First-principles data

According to RPA@r2SCAN, ScAgZnAl (space group F-43m) has an energy of formation of -0.3 eV/atom.
At the r2SCAN meta-GGA level, NaLiB₂C₂ (space group P6̄m2) ([0001] axis strained uniaxially by +3%) shows a uniaxial stress, positive in tension of 6.135 GPa.
At the DFT (PBEsol) level, Lu₃Ru₂Al (space group P4/mmm) shows a computed band gap of 0.0 eV.
According to WC, AuCu2Sn3 (space group P63/mmc) has a computed band gap of 0.0 eV.
According to HSE06+D3, C₁₂H₁₂N₂Te₂ (space group P1̄) (at a pressure of 1.5 GPa) has a lattice constant a of 6.555 Å, a lattice constant b of 7.336 Å, a lattice constant c of 7.470 Å, a density of 2.491 g/cm³, a mean distance to the nearest neighbour of 1.215 Å and a shortest distance from Te to its first shell of neighbours of 2.108 Å.
According to DFT (PBEsol), PdSiS (space group Pca2₁) has a shear modulus (Hill average) of 67.91 GPa, a Young's modulus (Hill average) of 175.0 GPa, a Poisson's ratio (Hill average) of 0.288, a longitudinal speed of sound in a polycrystal of 6.290 km/s and a transverse speed of sound in a polycrystal of 3.430 km/s.
According to HSE06 hybrid DFT, Ta₅Mo₃ (space group P4/mmm) has a volume of 17 Å³/atom.
According to evGW@r2SCAN, LiScSn₂O₆ (space group R3) has a computed smallest direct gap of 5.263 eV.
According to BEEF-vdW, Sc₆Sn₂C (space group P3̄m1) has an energy of formation of -0.6 eV/atom.
At the DFT (PBEsol) level, WTa₃Co₇Cu (space group P3m1) shows a net moment of 0.2 μB/atom.
At the r2SCAN meta-GGA level, Ir₆Cu₃AlIn₂ (space group C2/m) shows a density of states within about 0.4 eV of the Fermi level of 0.924 states/eV per atom, a shear modulus (Hill average) of 63.56 GPa, a Young's modulus (Hill average) of 173.8 GPa, a Poisson's ratio (Hill average) of 0.367, a longitudinal speed of sound in a polycrystal of 4.440 km/s and a transverse speed of sound in a polycrystal of 2.034 km/s.
At the HSE06+D3 level, N (space group Cmcm) (at 3 GPa) shows a longest distance from N to its first shell of neighbours of 1.101 Å and a change in volume of -26.31 %.
At the DFT-LDA level, Li₃AsO₄ (space group P4̄3n) shows a hole mass (harmonic mean over directions) of 1.649 m_e.
At the r2SCAN meta-GGA level, FePdB₂ (space group Imma) (antiferromagnetic order between adjacent (100) planes) shows a net moment of 0.0 μB/atom.
According to r2SCAN meta-GGA, LuGeTeO6 (space group P312) has an energy of formation of -2.0 eV/atom.
At the PET-OMAD-S (machine-learned potential) level, Mg₃In₂Ga₃ (space group Immm) shows a lowest optical phonon at the zone centre (negative if imaginary) of 36.54 cm⁻¹.
At the SCAN level, PdAg2Se (space group Cmcm) (-2.25% biaxial strain in the (001) plane) shows a density of states within about 0.2 eV of the Fermi level of 0.122 states/eV per atom.
According to HSE06 hybrid DFT, K2Au2ZrTe4 (space group P2) (C222 order with 50% unlike pairs) has a computed band gap of 1.4 eV.
According to HSE12, TlSe-type InGaTe₂ ([100] axis strained uniaxially by +3%) has a computed smallest direct gap of 0.452 eV.
At the DFT-LDA level, Ba₂IrAu (space group R3m) (+2.4% biaxial strain parallel to (0001)) shows a mean Fermi velocity of 2.109 10⁵ m/s, an energy relative to the unstrained cell of 14.00 meV/atom and a mean in-plane stress, positive in tension of 2.600 GPa.
At the PET-MAD-S 1.6 (machine-learned potential) level, ZnTiF₆ (space group Fm3̄m) shows an energy of formation of -3.3 eV/atom.
At the SevenNet-0 (machine-learned potential) level, Ca₃ScPt₄ (space group P4/mmm) shows a bulk modulus of 72 GPa.
According to vdW-DF-cx, SrRh₂SiGe (space group P4/nmm) (remark: doubtful: it includes the strain energy of another functional's geometry) has an energy relative to the Cm structure of 68.71 meV/atom.
At the r2SCAN meta-GGA level, Zr2Ti2Fe2As3 (space group Imm2) shows a density of 7.107 g/cm³, a mean distance to the nearest neighbour of 2.555 Å, a lattice constant a of 7.177 Å, a lattice constant b of 11.80 Å and a lattice constant c of 6.783 Å.